Relaxed structures from a DFT study of the etch step *RuF2 + *F → RuF3(g) (the Ru is an adatom, and takes F from the terrace) on RuAl(110) with 1.0 F per nm² on its terrace

They can include metastable forms and reference structures, such as a clean host or a free molecule. Learned potentials proposed many of the starting structures, and made any amorphous part.

A slab (32 Al, 3 F and 33 Ru atoms), relaxed in r2SCAN+rVV10 with the first 32 atoms held:
68
Lattice="11.9071 0 0 -5.9535 8.4196 0 0 0 22.5" pbc="T T F"
Al 1.488 0 6
Al 4.465 0 6
Al 7.442 0 6
Al 10.419 0 6
Ru 0 2.105 6
Ru 2.977 2.105 6
Ru 5.954 2.105 6
Ru 8.93 2.105 6
Al -1.488 4.21 6
Al 1.488 4.21 6
Al 4.465 4.21 6
Al 7.442 4.21 6
Ru -2.977 6.315 6
Ru 0 6.315 6
Ru 2.977 6.315 6
Ru 5.954 6.315 6
Ru 0 0 8.105
Ru 2.977 0 8.105
Ru 5.954 0 8.105
Ru 8.93 0 8.105
Al -1.488 2.105 8.105
Al 1.488 2.105 8.105
Al 4.465 2.105 8.105
Al 7.442 2.105 8.105
Ru -2.977 4.21 8.105
Ru 0 4.21 8.105
Ru 2.977 4.21 8.105
Ru 5.954 4.21 8.105
Al -4.465 6.315 8.105
Al -1.488 6.315 8.105
Al 1.488 6.315 8.105
Al 4.465 6.315 8.105
Al 1.449 4.199 10.136
Al 4.458 4.196 10.15
Al 7.492 4.216 10.138
Al 10.41 0 10.193
Ru -0.006 2.093 10.183
Ru 2.992 2.109 10.229
Ru 8.922 2.091 10.21
Al -1.487 4.204 10.192
Ru -2.975 6.328 10.181
Ru -0.001 6.31 10.177
Ru 3.001 6.296 10.237
Ru 5.928 6.301 10.241
Al -4.47 8.418 10.17
Al -1.473 8.409 10.196
Al 1.477 8.403 10.151
Ru 5.953 2.118 10.297
Ru 8.838 0.009 12.235
Al 1.485 6.234 12.246
Ru 0.024 0.083 12.264
Al -1.511 2.145 12.29
Al 1.512 2.115 12.276
Al 7.465 2.305 12.343
Ru 0.017 4.183 12.281
Ru 2.972 4.205 12.286
Ru -2.959 4.294 12.278
Ru 5.933 4.284 12.268
Al -1.427 6.32 12.283
Al 7.412 6.331 12.281
Ru -3.008 8.346 12.261
Ru 0.087 8.333 12.275
Al 4.437 1.931 12.423
Al 4.434 6.52 12.48
F 7.256 1.305 13.775
Ru 4.496 4.223 14.1
F 4.513 2.182 14.233
F 4.442 6.258 14.302

A slab (32 Al, 3 F and 33 Ru atoms), relaxed in r2SCAN+rVV10 with the first 32 atoms held:
68
Lattice="11.9071 0 0 -5.9535 8.4196 0 0 0 22.5" pbc="T T F"
Al 1.488 0 6
Al 4.465 0 6
Al 7.442 0 6
Al 10.419 0 6
Ru 0 2.105 6
Ru 2.977 2.105 6
Ru 5.954 2.105 6
Ru 8.93 2.105 6
Al -1.488 4.21 6
Al 1.488 4.21 6
Al 4.465 4.21 6
Al 7.442 4.21 6
Ru -2.977 6.315 6
Ru 0 6.315 6
Ru 2.977 6.315 6
Ru 5.954 6.315 6
Ru 0 0 8.105
Ru 2.977 0 8.105
Ru 5.954 0 8.105
Ru 8.93 0 8.105
Al -1.488 2.105 8.105
Al 1.488 2.105 8.105
Al 4.465 2.105 8.105
Al 7.442 2.105 8.105
Ru -2.977 4.21 8.105
Ru 0 4.21 8.105
Ru 2.977 4.21 8.105
Ru 5.954 4.21 8.105
Al -4.465 6.315 8.105
Al -1.488 6.315 8.105
Al 1.488 6.315 8.105
Al 4.465 6.315 8.105
Al 1.449 4.2 10.136
Al 7.493 4.215 10.138
Al 10.414 0 10.19
Ru -0.006 2.094 10.183
Ru 2.991 2.109 10.228
Ru 8.922 2.09 10.21
Al -1.487 4.204 10.194
Al 4.457 4.195 10.15
Ru -2.976 6.328 10.181
Ru -0.002 6.31 10.177
Ru 3.001 6.297 10.236
Ru 5.927 6.3 10.241
Al -4.47 8.418 10.171
Al -1.473 8.409 10.196
Al 1.474 8.403 10.152
Ru 5.954 2.118 10.298
Ru 8.85 0.012 12.226
Al 1.484 6.244 12.246
Ru 0.023 0.083 12.265
Al -1.509 2.149 12.293
Al 1.512 2.114 12.275
Ru 0.022 4.185 12.281
Ru 2.966 4.211 12.283
Ru -2.963 4.29 12.279
Ru 5.935 4.283 12.268
Al -1.427 6.317 12.283
Al 7.414 6.332 12.281
Ru -3.005 8.347 12.261
Ru 0.085 8.339 12.278
Al 4.431 1.941 12.421
Al 7.465 2.294 12.353
Al 4.439 6.514 12.483
F 7.187 1.319 13.789
Ru 4.494 4.225 14.097
F 4.494 2.187 14.231
F 4.45 6.258 14.307

A slab (32 Al, 3 F and 33 Ru atoms, net moment 0.7 μB), relaxed in r2SCAN+rVV10 with the first 32 atoms held:
68
Lattice="11.9071 0 0 -5.9535 8.4196 0 0 0 22.5" pbc="T T F"
Al 1.488 0 6
Al 4.465 0 6
Al 7.442 0 6
Al 10.419 0 6
Ru 0 2.105 6
Ru 2.977 2.105 6
Ru 5.954 2.105 6
Ru 8.93 2.105 6
Al -1.488 4.21 6
Al 1.488 4.21 6
Al 4.465 4.21 6
Al 7.442 4.21 6
Ru -2.977 6.315 6
Ru 0 6.315 6
Ru 2.977 6.315 6
Ru 5.954 6.315 6
Ru 0 0 8.105
Ru 2.977 0 8.105
Ru 5.954 0 8.105
Ru 8.93 0 8.105
Al -1.488 2.105 8.105
Al 1.488 2.105 8.105
Al 4.465 2.105 8.105
Al 7.442 2.105 8.105
Ru -2.977 4.21 8.105
Ru 0 4.21 8.105
Ru 2.977 4.21 8.105
Ru 5.954 4.21 8.105
Al -4.465 6.315 8.105
Al -1.488 6.315 8.105
Al 1.488 6.315 8.105
Al 4.465 6.315 8.105
Al 1.454 4.201 10.131
Al 7.487 4.215 10.135
Al 1.484 0 10.172
Al 10.409 0.003 10.185
Ru -0.005 2.096 10.186
Ru 2.993 2.108 10.233
Ru 8.921 2.091 10.215
Al -1.486 4.206 10.191
Al 4.456 4.196 10.153
Ru -2.977 6.327 10.183
Ru 0 6.311 10.179
Ru 3.005 6.3 10.239
Ru 5.928 6.305 10.24
Al -1.474 8.408 10.192
Al 1.481 8.404 10.159
Ru 5.95 2.112 10.294
Al 1.488 6.25 12.248
Ru 8.861 0.015 12.253
Ru -0.001 0.072 12.263
Al 1.506 2.088 12.284
Al -1.504 2.165 12.29
Al 7.458 2.302 12.345
Ru 0.035 4.186 12.278
Ru 2.953 4.195 12.289
Ru -2.969 4.296 12.275
Ru 5.938 4.285 12.264
Al -1.429 6.304 12.283
Al 7.411 6.344 12.29
Ru -2.993 8.346 12.263
Ru 0.064 8.332 12.28
Al 4.441 1.958 12.425
Al 4.429 6.483 12.476
F 7.31 1.264 13.763
Ru 4.475 4.208 14.118
F 4.522 2.175 14.248
F 4.426 6.239 14.31

A slab (32 Al, 3 F and 33 Ru atoms), relaxed in r2SCAN+rVV10 with the first 32 atoms held:
68
Lattice="11.9071 0 0 -5.9535 8.4196 0 0 0 22.5" pbc="T T F"
Al 1.488 0 6
Al 4.465 0 6
Al 7.442 0 6
Al 10.419 0 6
Ru 0 2.105 6
Ru 2.977 2.105 6
Ru 5.954 2.105 6
Ru 8.93 2.105 6
Al -1.488 4.21 6
Al 1.488 4.21 6
Al 4.465 4.21 6
Al 7.442 4.21 6
Ru -2.977 6.315 6
Ru 0 6.315 6
Ru 2.977 6.315 6
Ru 5.954 6.315 6
Ru 0 0 8.105
Ru 2.977 0 8.105
Ru 5.954 0 8.105
Ru 8.93 0 8.105
Al -1.488 2.105 8.105
Al 1.488 2.105 8.105
Al 4.465 2.105 8.105
Al 7.442 2.105 8.105
Ru -2.977 4.21 8.105
Ru 0 4.21 8.105
Ru 2.977 4.21 8.105
Ru 5.954 4.21 8.105
Al -4.465 6.315 8.105
Al -1.488 6.315 8.105
Al 1.488 6.315 8.105
Al 4.465 6.315 8.105
Al 1.457 4.215 10.144
Al 7.495 4.227 10.118
Al 1.488 0.003 10.176
Al 4.46 0.005 10.173
Al 7.43 0.006 10.168
Al 10.429 0.016 10.159
Ru 0.007 2.107 10.176
Ru 2.991 2.118 10.234
Ru 8.917 2.102 10.225
Al -1.496 4.216 10.221
Al 4.447 4.215 10.158
Ru -2.971 6.325 10.187
Ru -0.001 6.32 10.189
Ru 2.993 6.311 10.229
Ru 5.928 6.303 10.232
Ru 5.944 2.138 10.294
Ru 5.986 4.225 12.24
Ru 2.998 8.396 12.222
Ru -0.016 0.067 12.261
Al 1.508 2.085 12.292
Al -1.468 2.172 12.255
Ru 0.059 4.194 12.29
Ru 2.967 4.191 12.3
Ru 8.812 4.235 12.284
Al -1.522 6.206 12.296
Al 1.513 6.282 12.292
Al -4.49 6.359 12.256
Ru -2.984 8.35 12.265
Ru -0.011 8.297 12.253
Al 4.449 1.938 12.448
Al 7.426 1.98 12.394
Al 4.481 6.401 12.446
F 8.042 2.652 13.893
Ru 4.548 4.184 14.099
F 4.548 2.15 14.27
F 4.533 6.218 14.278

A slab (32 Al, 3 F and 33 Ru atoms, net moment 0.7 μB), relaxed in r2SCAN+rVV10 with the first 32 atoms held:
68
Lattice="11.9071 0 0 -5.9535 8.4196 0 0 0 22.5" pbc="T T F"
Al 1.488 0 6
Al 4.465 0 6
Al 7.442 0 6
Al 10.419 0 6
Ru 0 2.105 6
Ru 2.977 2.105 6
Ru 5.954 2.105 6
Ru 8.93 2.105 6
Al -1.488 4.21 6
Al 1.488 4.21 6
Al 4.465 4.21 6
Al 7.442 4.21 6
Ru -2.977 6.315 6
Ru 0 6.315 6
Ru 2.977 6.315 6
Ru 5.954 6.315 6
Ru 0 0 8.105
Ru 2.977 0 8.105
Ru 5.954 0 8.105
Ru 8.93 0 8.105
Al -1.488 2.105 8.105
Al 1.488 2.105 8.105
Al 4.465 2.105 8.105
Al 7.442 2.105 8.105
Ru -2.977 4.21 8.105
Ru 0 4.21 8.105
Ru 2.977 4.21 8.105
Ru 5.954 4.21 8.105
Al -4.465 6.315 8.105
Al -1.488 6.315 8.105
Al 1.488 6.315 8.105
Al 4.465 6.315 8.105
Al 1.459 4.215 10.142
Al 7.492 4.228 10.115
Al 1.488 0.003 10.178
Al 4.461 0.004 10.172
Al 7.425 0.006 10.164
Al 10.433 0.019 10.155
Ru 0.007 2.109 10.178
Ru 2.993 2.118 10.235
Ru 8.915 2.1 10.23
Al -1.498 4.216 10.219
Al 4.448 4.215 10.161
Ru -2.971 6.325 10.188
Ru 0 6.319 10.191
Ru 2.994 6.316 10.236
Ru 5.927 6.304 10.233
Ru 5.944 2.135 10.293
Ru 5.995 4.225 12.244
Ru 3 8.392 12.216
Ru -0.022 0.067 12.262
Al 1.508 2.08 12.294
Al -1.469 2.175 12.257
Ru 0.06 4.191 12.288
Ru 2.958 4.192 12.301
Ru 8.803 4.237 12.282
Al -1.52 6.204 12.293
Al 1.503 6.285 12.296
Al -4.486 6.371 12.257
Ru -0.014 8.305 12.255
Ru -2.974 8.358 12.267
Al 4.456 1.96 12.448
Al 7.428 1.976 12.403
Al 4.487 6.39 12.448
F 8.047 2.646 13.901
Ru 4.529 4.19 14.113
F 4.541 2.161 14.28
F 4.528 6.218 14.29

A slab (32 Al, 3 F and 33 Ru atoms, net moment 0.8 μB), relaxed in r2SCAN+rVV10 with the first 32 atoms held:
68
Lattice="11.9071 0 0 -5.9535 8.4196 0 0 0 22.5" pbc="T T F"
Al 1.488 0 6
Al 4.465 0 6
Al 7.442 0 6
Al 10.419 0 6
Ru 0 2.105 6
Ru 2.977 2.105 6
Ru 5.954 2.105 6
Ru 8.93 2.105 6
Al -1.488 4.21 6
Al 1.488 4.21 6
Al 4.465 4.21 6
Al 7.442 4.21 6
Ru -2.977 6.315 6
Ru 0 6.315 6
Ru 2.977 6.315 6
Ru 5.954 6.315 6
Ru 0 0 8.105
Ru 2.977 0 8.105
Ru 5.954 0 8.105
Ru 8.93 0 8.105
Al -1.488 2.105 8.105
Al 1.488 2.105 8.105
Al 4.465 2.105 8.105
Al 7.442 2.105 8.105
Ru -2.977 4.21 8.105
Ru 0 4.21 8.105
Ru 2.977 4.21 8.105
Ru 5.954 4.21 8.105
Al -4.465 6.315 8.105
Al -1.488 6.315 8.105
Al 1.488 6.315 8.105
Al 4.465 6.315 8.105
Al 1.452 4.202 10.131
Al 7.487 4.216 10.136
Al 1.485 0 10.172
Al 10.41 0.003 10.184
Ru -0.005 2.096 10.185
Ru 2.993 2.109 10.233
Ru 8.921 2.091 10.216
Al -1.486 4.206 10.192
Al 4.457 4.197 10.152
Ru -2.977 6.327 10.183
Ru 0 6.312 10.179
Ru 3.005 6.3 10.24
Ru 5.927 6.305 10.241
Al -1.474 8.409 10.192
Al 1.48 8.404 10.157
Ru 5.951 2.113 10.295
Ru 8.862 0.015 12.248
Al 1.486 6.252 12.249
Ru 0.002 0.071 12.263
Al 1.506 2.088 12.283
Al -1.503 2.163 12.291
Ru 0.035 4.186 12.279
Ru 2.953 4.197 12.288
Ru -2.968 4.293 12.275
Ru 5.937 4.286 12.264
Al -1.429 6.303 12.283
Al 7.413 6.342 12.291
Ru -2.993 8.346 12.263
Ru 0.066 8.334 12.281
Al 4.439 1.96 12.424
Al 7.458 2.3 12.35
Al 4.431 6.484 12.482
F 7.283 1.269 13.769
Ru 4.473 4.206 14.118
F 4.514 2.175 14.246
F 4.428 6.238 14.313

A molecule (3 F and 1 Ru atoms, net moment 1 μB), relaxed in r2SCAN+rVV10:
4
pbc="F F F"
Ru -0.011 -0.001 0.036
F -0.901 -1.586 -0.221
F -0.879 1.598 -0.2
F 1.791 -0.011 0.385

A slab (32 Al, 3 F and 33 Ru atoms, net moment 0.2 μB), relaxed in r2SCAN+rVV10 with the first 32 atoms held:
68
Lattice="11.9071 0 0 -5.9535 8.4196 0 0 0 22.5" pbc="T T F"
Al 1.488 0 6
Al 4.465 0 6
Al 7.442 0 6
Al 10.419 0 6
Ru 0 2.105 6
Ru 2.977 2.105 6
Ru 5.954 2.105 6
Ru 8.93 2.105 6
Al -1.488 4.21 6
Al 1.488 4.21 6
Al 4.465 4.21 6
Al 7.442 4.21 6
Ru -2.977 6.315 6
Ru 0 6.315 6
Ru 2.977 6.315 6
Ru 5.954 6.315 6
Ru 0 0 8.105
Ru 2.977 0 8.105
Ru 5.954 0 8.105
Ru 8.93 0 8.105
Al -1.488 2.105 8.105
Al 1.488 2.105 8.105
Al 4.465 2.105 8.105
Al 7.442 2.105 8.105
Ru -2.977 4.21 8.105
Ru 0 4.21 8.105
Ru 2.977 4.21 8.105
Ru 5.954 4.21 8.105
Al -4.465 6.315 8.105
Al -1.488 6.315 8.105
Al 1.488 6.315 8.105
Al 4.465 6.315 8.105
Al 1.441 4.21 10.139
Al 7.49 4.21 10.139
Al 1.488 0 10.17
Al 7.442 0 10.17
Al 10.419 0.002 10.181
Ru -0.003 2.097 10.188
Ru 2.994 2.12 10.244
Ru 5.937 2.12 10.244
Ru 8.934 2.097 10.188
Al -1.488 4.21 10.21
Al 4.465 4.21 10.16
Ru -2.973 6.322 10.188
Ru -0.003 6.322 10.188
Ru 2.994 6.299 10.244
Ru 5.937 6.299 10.244
Al -1.488 8.417 10.181
Ru 0.017 0.069 12.26
Ru 8.913 0.069 12.26
Al 1.499 2.11 12.287
Al 7.431 2.11 12.287
Al -1.488 2.159 12.298
Ru 0.034 4.21 12.294
Ru 2.963 4.21 12.272
Ru 5.967 4.21 12.271
Ru 8.897 4.21 12.293
Al -1.488 6.26 12.298
Al 1.499 6.31 12.287
Al 7.431 6.309 12.287
Ru -2.994 8.351 12.261
Ru 0.018 8.351 12.261
Al 4.465 1.972 12.434
Al 4.465 6.448 12.434
Ru 4.465 4.209 14.117
F 4.465 2.149 14.23
F 4.466 6.27 14.229
F 4.468 4.21 15.987

A slab (32 Al, 3 F and 33 Ru atoms, net moment 0.2 μB), relaxed in r2SCAN+rVV10 with the first 32 atoms held:
68
Lattice="11.9071 0 0 -5.9535 8.4196 0 0 0 22.5" pbc="T T F"
Al 1.488 0 6
Al 4.465 0 6
Al 7.442 0 6
Al 10.419 0 6
Ru 0 2.105 6
Ru 2.977 2.105 6
Ru 5.954 2.105 6
Ru 8.93 2.105 6
Al -1.488 4.21 6
Al 1.488 4.21 6
Al 4.465 4.21 6
Al 7.442 4.21 6
Ru -2.977 6.315 6
Ru 0 6.315 6
Ru 2.977 6.315 6
Ru 5.954 6.315 6
Ru 0 0 8.105
Ru 2.977 0 8.105
Ru 5.954 0 8.105
Ru 8.93 0 8.105
Al -1.488 2.105 8.105
Al 1.488 2.105 8.105
Al 4.465 2.105 8.105
Al 7.442 2.105 8.105
Ru -2.977 4.21 8.105
Ru 0 4.21 8.105
Ru 2.977 4.21 8.105
Ru 5.954 4.21 8.105
Al -4.465 6.315 8.105
Al -1.488 6.315 8.105
Al 1.488 6.315 8.105
Al 4.465 6.315 8.105
Al 4.524 4.21 10.088
Al 1.48 0.008 10.166
Al 10.418 0.002 10.182
Ru 0.01 2.133 10.232
Ru 5.955 2.096 10.186
Ru 8.92 2.098 10.183
Al -1.518 4.21 10.175
Al 1.469 4.21 10.195
Al 7.442 4.21 10.214
Ru -2.987 6.322 10.183
Ru 0.01 6.286 10.232
Ru 5.955 6.323 10.186
Al -1.49 8.417 10.182
Al 1.48 8.412 10.166
Ru 2.962 2.132 10.266
Ru 2.962 6.288 10.266
Ru 5.981 0.034 12.268
Ru 8.886 0.071 12.259
Al 4.479 2.005 12.293
Al 10.407 2.057 12.261
Al 7.413 2.192 12.295
Ru -2.957 4.21 12.289
Ru 3.16 4.21 12.266
Ru 5.827 4.21 12.283
Al 7.414 6.228 12.294
Al -1.501 6.363 12.261
Al 4.478 6.415 12.293
Ru -3.021 8.349 12.259
Ru -5.926 8.386 12.269
Al 1.47 2.039 12.396
Ru -0.125 4.21 12.391
Al 1.47 6.381 12.397
Ru 1.74 4.21 14.088
F 1.647 2.162 14.209
F 1.647 6.257 14.21
F -0.35 4.21 14.506

A slab (32 Al, 3 F and 33 Ru atoms, net moment 0.3 μB), relaxed in r2SCAN+rVV10 with the first 32 atoms held:
68
Lattice="11.9071 0 0 -5.9535 8.4196 0 0 0 22.5" pbc="T T F"
Al 1.488 0 6
Al 4.465 0 6
Al 7.442 0 6
Al 10.419 0 6
Ru 0 2.105 6
Ru 2.977 2.105 6
Ru 5.954 2.105 6
Ru 8.93 2.105 6
Al -1.488 4.21 6
Al 1.488 4.21 6
Al 4.465 4.21 6
Al 7.442 4.21 6
Ru -2.977 6.315 6
Ru 0 6.315 6
Ru 2.977 6.315 6
Ru 5.954 6.315 6
Ru 0 0 8.105
Ru 2.977 0 8.105
Ru 5.954 0 8.105
Ru 8.93 0 8.105
Al -1.488 2.105 8.105
Al 1.488 2.105 8.105
Al 4.465 2.105 8.105
Al 7.442 2.105 8.105
Ru -2.977 4.21 8.105
Ru 0 4.21 8.105
Ru 2.977 4.21 8.105
Ru 5.954 4.21 8.105
Al -4.465 6.315 8.105
Al -1.488 6.315 8.105
Al 1.488 6.315 8.105
Al 4.465 6.315 8.105
Al 4.522 0.04 10.139
Al -1.58 4.214 10.07
Al 1.561 4.244 10.133
Al 1.437 0.021 10.159
Al 10.423 0.013 10.187
Ru 5.977 2.108 10.178
Ru 8.93 2.098 10.185
Al 4.485 4.212 10.192
Al 7.421 4.214 10.2
Ru 2.994 6.319 10.187
Ru 5.968 6.32 10.191
Al 1.504 8.41 10.179
Ru 2.959 2.109 10.267
Ru 0.024 2.156 10.275
Ru -0.037 6.281 10.309
Ru -2.973 6.371 10.311
Ru -0.063 4.117 12.102
Al 4.492 2.087 12.245
Ru -2.915 4.3 12.233
Ru -2.924 8.231 12.18
Ru 8.937 0.03 12.3
Ru 5.998 0.079 12.261
Al 10.368 2.065 12.31
Al 7.488 2.183 12.29
Ru 2.933 4.239 12.326
Ru 5.925 4.183 12.314
Al 4.447 6.283 12.27
Al 1.584 6.381 12.276
Ru 5.92 8.381 12.288
Al 1.531 1.902 12.443
Al 7.341 6.26 12.392
Al -1.327 6.317 12.671
F 1.994 2.722 14.025
Ru 0.949 4.59 14.055
F -0.442 6.234 14.251
F 0.553 4.32 15.864
